Calculated properties

- AgGa2AsSe2 (I-4m2): PET-MAD-S 1.6 (machine-learned potential) elastic tensor component C44 26.45 GPa, Hill-averaged Poisson ratio 0.316, vL (polycrystal) 3.997 km/s, polycrystalline transverse sound velocity 2.072 km/s, Debye temperature ΘD from the average sound velocity 238.5 K